crystal  space group  system  method  result
PtIrSrGe$_2$  P4/nmm, #129  193Ir Mössbauer resonance  DFT (r2SCAN)  isomer shift (IS) at the Ir site relative to Ir metal -0.57 mm/s
Ti$_2$Bi$_2$O$_7$  Ima2, #46  -  r2SCAN shifted to the HSE06 gap with spin–orbit coupling  n (E ∥ a, λ = 589 nm) 2.59; n$_b$(589 nm) 2.56; refractive index n$_c$ at 589 nm 2.56